1. non-crystalline ZrO2 layer over a non-crystalline Al2O3 underlayer, interstitial H (charge +1; 2.4 Å into the amorphous ZrO2 from the interface; nearest its centre are H at 0.0 Å, O at 1.0 Å and O at 1.7 Å) in a stack: PBEsol on HSE06 geometries (remark: atoms' shifts narrowly missed their lab check; one small model of the interface) initial-state shift in the 3d binding energy of one zirconium atom caused by the defect centered 2.7 Å away 0.22 eV, defect-induced initial-state Zr 3d binding-energy shift averaged over 2 atoms 2.8 Å from the defect center 0.15 eV, initial-state shift in the 1s binding energy of one oxygen atom caused by the defect centered 3.1 Å away 0.21 eV, initial-state ΔBE(O 1s) due to the defect (avg. of 2 atoms, lower ΔBE of 2 site types 3.3 Å from defect center) 0.27 eV, defect-induced initial-state O 1s binding-energy shift for one atom 3.3 Å from the defect center (higher-valued of 2 site types at that distance) 0.32 eV, defect-induced initial-state O 1s binding-energy shift averaged over 2 atoms 3.4 Å from the defect center 0.12 eV